- diamond cubic silicon (space group Fd3̄m, No. 227), Tiᵢ, charge +2, spin 1, about C3v symmetry, nucleus: Si with 4 Si at 2.35 to 2.36 Å, 4.51 Å from the atom with the most spin, mean of 6 alike: DD-PBE0 on HSE06 geometries net spin on the atom (in its Voronoi cell) 0.005 electrons